First-principles data

PET-MAD-S 1.6 (machine-learned potential) run on B1 ZrC, (001) facet, 14.0 Å slab finished: surface energy per unit area = 1.80 J/m2; vs lab value: ZrC (Fm-3m): mean surface energy = 0.9 J/m²
HSE06@PBE run on MoWS4 [Pm], ultrathin sheet, 2-layer-thick film (remark: doubtful) finished: ionisation energy = 5.57 eV
PBE+D3(BJ) run on MoSeTe [P21/m] finished: formation energy = -0.44 eV/atom
PBEsol+D3(BJ) run on Mg2Li3 [C2/m], (001) facet, 8.9 Å slab (remark: doubtful: it includes the strain energy of another functional's geometry) finished: surface energy per unit area = 0.94 J/m2